Simulation summary

[ωB97M-V without VV10//ωB97X-D3(BJ)] gaseous SOF3, name: trifluorooxosulfur (remark: not checked against measurements): orientationally averaged static electronic polarizability = 4.62 Å3
[ωB97M-V without VV10//ωB97X-D3(BJ)] gaseous GeH3(NMe2), name: (dimethylamino)germane (remark: not checked against measurements): orientationally averaged static electronic polarizability = 10.2 Å3
[ωB97M-V without VV10//ωB97X-D3(BJ)] gaseous HfH(NMe2)2, name: bis(dimethylamido)hydridohafnium (remark: not checked against measurements): orientationally averaged static electronic polarizability = 19.3 Å3
[ωB97M-V without VV10//ωB97X-D3(BJ)] gaseous CoCl2(tmeda), name: dichloro(tetramethylethylenediamine)cobalt (remark: not checked against measurements): orientationally averaged static electronic polarizability = 21.4 Å3
[ωB97M-V without VV10//ωB97X-D3(BJ)] gaseous Ta(NEt)Cl3, name: trichloro(ethylimido)tantalum (remark: not checked against measurements): orientationally averaged static electronic polarizability = 17.4 Å3
[ωB97M-V without VV10//ωB97X-D3(BJ)] gaseous iPr, name: isopropyl radical (remark: not checked against measurements): orientationally averaged static electronic polarizability = 6.10 Å3
[ωB97M-V without VV10//ωB97X-D3(BJ)] gaseous ZnEt(SH), name: ethyl(sulfanyl)zinc (remark: not checked against measurements): orientationally averaged static electronic polarizability = 11.1 Å3
[ωB97M-V without VV10//ωB97X-D3(BJ)] gaseous Zn(OSiMe3), name: (trimethylsiloxo)zinc (remark: not checked against measurements): orientationally averaged static electronic polarizability = 14.7 Å3
[ωB97M-V without VV10//ωB97X-D3(BJ)] gaseous SiMe(vinyl), name: methyl(vinyl)silicon (remark: not checked against measurements): orientationally averaged static electronic polarizability = 11.0 Å3
[ωB97M-V without VV10//ωB97X-D3(BJ)] gaseous Si(NC4H8), name: (pyrrolidino)silicon (remark: not checked against measurements): orientationally averaged static electronic polarizability = 14.0 Å3
[ωB97M-V without VV10//ωB97X-D3(BJ)] gaseous HfF3, name: hafnium trifluoride (remark: not checked against measurements): orientationally averaged static electronic polarizability = 6.78 Å3
[ωB97M-V without VV10//ωB97X-D3(BJ)] gaseous GeF2(OH)2, name: difluorodihydroxygermane (remark: not checked against measurements): orientationally averaged static electronic polarizability = 5.36 Å3
[ωB97M-V without VV10//ωB97X-D3(BJ)] gaseous BF2(NH2), name: aminodifluoroborane (remark: not checked against measurements): orientationally averaged static electronic polarizability = 3.68 Å3
[ωB97M-V without VV10//ωB97X-D3(BJ)] gaseous Mo(NtBu)2(NMe2)2, name: bis(tert-butylimido)bis(dimethylamido)molybdenum (remark: not checked against measurements): orientationally averaged static electronic polarizability = 35.6 Å3
[ωB97M-V without VV10//ωB97X-D3(BJ)] gaseous SiF3(StBu), name: (tert-butanethiolato)trifluorosilane (remark: not checked against measurements): orientationally averaged static electronic polarizability = 13.7 Å3
[ωB97M-V without VV10//ωB97X-D3(BJ)] gaseous AlOF, name: fluorooxoaluminium (remark: not checked against measurements): orientationally averaged static electronic polarizability = 4.49 Å3